DFT results

[HSE06 on r²SCAN geometries] InGaZnO₄ quenched into the amorphous state at 3 K ps⁻¹, O atom (bonded to 1 In, 1 Ga and 2 Zn; 3.83 Å from the defect) at an O vacancy holding one H (charge -1; as H on metal; the missing O was bonded to 2 In, 1 Ga and 1 Zn; nearest metals In at 1.3 Å, In at 2.1 Å, Ga at 2.3 Å, Zn at 2.7 Å and Ga at 3.4 Å) (remark: such values missed their lab check; a learned potential made the glass; metals trap two of the electrons, and in HSE06 such forms are almost never as stable as charge +1): ¹⁷O C_Q = -2.82 MHz